DFT results

- Ta2MoWS8 (Pmm2, #25): HSEsol mean density of states in a window of roughly ±0.4 eV centred on E_F 0.292 states/eV per atom
- Pd5Al2(001) slab (C2/c, #15), t_film = 10.7 Å: AM05 (remark: doubtful: it includes the strain energy of another functional's geometry) surface energy σ 1.86 J/m^2
- ZrIrCoZn(110) slab (F-43m, #216), t_film = 8.7 Å: HSE06 work function Φ 4.18 eV
- Sr3ScFe2O9 (P-3m1, #164), barium dopant on a strontium site (BaSr) (site 2 of 2), substituted fraction x = 1/9: r2SCAN lattice parameter along the a axis 5.502 Å, lattice parameter c 6.760 Å, average bond length at the dopant site (12 nearest neighbors) 2.803 Å, relative change in volume per atom 0.854 %
- LaZnPO(100) slab (P4/nmm, #129), t_film = 8.0 Å: r2SCAN ionization potential 4.00 eV
- Rh3Ga2S2 (R-3m, #166): HSE06 compression modulus 125 GPa
- SiO2 (I-42d, #122), gold dopant on a silicon site (AuSi), substituted fraction x = 1/16: LDA net spin magnetisation per cell 1 μ_B, maximum local spin moment 0.240 μ_B
- NbNi9Si2 (P4/mmm, #123), antimony dopant on a silicon site (SbSi), substituted fraction x = 1/8: PET-OMat-S (machine-learned potential) ΔE_sub 1.47 eV
- B20 NiSi (P213): PBEsol+DMFT max. long-lived d moment (PM state) 0.000 μ_B, largest instantaneous d-electron local moment 0.963 μ_B
- ordered SnS0.2Se0.8(110) slab (C2/m, #12), t_film = 7.9 Å: HSE06 E_vac − E_CBM 3.66 eV
- Pb3SnS3Se(11-20) slab (R3m, #160), t_film = 10.4 Å: HISS+SOC (remark: doubtful: the cell's symmetry or starting geometry may have kept it from a lower structure) ionization potential 4.99 eV
- WMnFeAl (F-43m), (110) surface, 10.3 Å film: SOGGA (remark: doubtful: it includes the strain energy of another functional's geometry) surface energy σ 3.25 J/m^2